First-principles data

At the PBE+SOC level, Ge (remark: doubtful: so small a gap may close between the k-points) shows a calculated bandgap energy of 0.09 eV.

According to PBE+D3(BJ), Hg₂Cd₂Cl₃I₅ in Pmm2 (biaxially strained by +2% in the (001) plane) has a distance from Cd to its farthest first-shell neighbor of 2.819 angstrom and a strain perpendicular to the (001) plane of -3.911 %.

At the PET-OMat-S (machine-learned potential) level, Ni₃PtGeSi₃ in Pm shows an incompressibility of 157 GPa.

According to DFT (r2SCAN), V₃TiO₈ in Cm (biaxially strained by -2.4% in the (001) plane) has a calculated bandgap energy of 0.00 eV.

According to DFT-PBEsol, a 2D sheet of BAs has a calculated min. direct gap of 0.748 eV.

At the DFT-PBEsol level, SnZrTe₄ in Cmmm shows an enthalpy of formation of -0.30 eV/atom.

At the DFT (LDA) level, Pb₂SiC in R3m shows an enthalpy of formation of 0.84 eV/atom.

At the DFT-PBE level, RuPd in R-3m shows a mean density of states in a window of roughly ±0.2 eV centred on EF of 1.439 states/eV per atom, a ⟨vF⟩ of 3.793 10⁵ m/s and an E − E(P4/mmm) of -44.73 meV atom⁻¹.

At the DFT-PBEsol level, Cs4Au6S5 in P31m (+0.5% uniaxial strain along [0001]) shows an average transverse strain of -0.152 %.

At the DFT (r2SCAN) level, a sheet of AgBiCl4 shows an electron band mass of 0.55 m0.

At the GW (G₀W₀@PBE) level, AlSb in F-43m (-1.5% biaxial strain in the (001) plane) shows a calculated bandgap energy of 1.50 eV. When unstrained AlSb (zincblende, F-43m) is measured, the band gap is 1.65 eV.

At the SevenNet-0 (machine-learned potential) level, Mg3CdZn2O6 in Pm shows a cell volume per atom of 13.1 Å³ per atom.